[r2SCAN+rVV10] AsBBa₃S₇ in No. 62: rms displacement of As along the a axis at 298 K = 0.104 Å, root mean square displacement (RMSD) of As along the crystallographic b axis at 298 K = 0.099 Å, u_rms,∥c(As, 298 K) = 0.103 Å, rms displacement of S along the a axis at 298 K = 0.135 Å, root mean square displacement (RMSD) of S along the crystallographic b axis at 298 K = 0.130 Å, u_rms,∥c(S, 298 K) = 0.126 Å
[PBEsol+SOC] Bi₄InSe₇ in No. 164: superconducting gap parameter Δ = 4.2 meV, relative spread of SC gap values = 47 %, λL = 210 nm, superconducting coherence length = 2.8 nm, electronic specific heat coefficient γ including electron-phonon enhancement = 86 mJ/(K² mol of formula units), total DOS at the Fermi level (both spins) = 0.73 per eV per atom
[r2SCAN+rVV10] AuS in C2/m, at 600 K: median group speed of heat-carrying modes in the direction of best heat conduction = 1.9 km/s, median lifetime of heat-carrying phonons along the direction of highest thermal conductivity = 11 ps
[r2SCAN] GeSi₇Ti₄ in No. 2, Ge 3d core-level photoemission, reference: germanium, in space group 227: EB referred to the Fermi level = 29.13 eV, XPS chemical shift = -0.23 eV, ΔBE (initial-state contribution) = 0.03 eV, screening contribution to the core-level shift = -0.27 eV
[r2SCAN] Ag2GaBO4 in I-4: ordinary refractive index = 2.135, index of refraction for c-polarized light = 2.100
[r2SCAN+SOC] Cu₂GeS₂Te₂Zn in No. 5, mobile holes (h⁺) (remark: The undoped crystal's own electrons and holes change the coefficient by 10 μV/K or more up to 10¹⁹ per cm³ at 600 K and up to 10²⁰ at 900 K, and the second set's often at heavier doping and lower temperature too. Those values, of which some even have their sign reversed, hang on the gap, and on giving electrons and holes the same relaxation time. r2SCAN usually makes a gap too narrow. HSE06 gives these bands a gap of 0.93 eV): maximum power factor per unit relaxation time (PF/τ) at 300 K = 13 ×10¹⁰ W/(m K² s), maximum power factor per unit relaxation time (PF/τ) at 600 K = 41 ×10¹⁰ W/(m K² s), maximum power factor per unit relaxation time (PF/τ) at 900 K = 67 ×10¹⁰ W/(m K² s)
[r2SCAN+rVV10] Se (selenium) in No. 20: spontaneous polarization = 0.0 μC/cm²
[HSE06+SOC] PbUO4 in Pbcm, electrons: S (900 K, doping 1e+18 cm⁻³) = -803 uV/K, S (900 K, doping 1e+19 cm⁻³) = -605 uV/K, S (900 K, doping 1e+20 cm⁻³) = -406 uV/K, S (900 K, doping 1e+21 cm⁻³) = -209 uV/K